Crystal & System & Method & Remark & Lowest-energy charge state with the Fermi level at the valence-band maximum of orthorhombic Hf$_{0.5}$Zr$_{0.5}$O$_{2}$ [e] & Preferred charge state with E$_{F}$ at the bottom of the conduction band of orthorhombic Hf$_{0.5}$Zr$_{0.5}$O$_{2}$ [e] \\
\hline
interstitial H near the orthorhombic Hf$_{0.5}$Zr$_{0.5}$O$_{2}$(100)/amorphous SiO$_{2}$ interface & 4.1 Å into the orthorhombic Hf0.5Zr0.5O2 from interface 1, bonded to 1 O at charge +1, bonded to 1 Hf + 1 Zr at charge -1 & r²SCAN & one site in one model; shallow levels aren't counted & 1 & -1 \\